Simulation summary

At the MS2 level, strontium replacing barium (Sr(Ba)) in Ba2 Mg17 (space group R-3m, rhombohedral) (1 in 4) (remark: doubtful: it includes the strain energy of another functional's geometry) shows a substitution energy of 0.24 eV.

At the DFT (r2SCAN) level, Rh substituting for Ga in B2 CoGa (space group Pm-3m) (1 in 16) shows a substitution energy of 1.27 eV.

At the DFT (PBEsol) level, lanthanum replacing lutetium (La(Lu)) in lutetium polonide (space group Fm-3m, cubic) (1 in 16) shows a substitution energy of -1.10 eV.

According to DFT (PBEsol), Sb substituting for Cd in CdSe (space group Fm-3m) (1 in 16) has a substitution energy of -0.05 eV.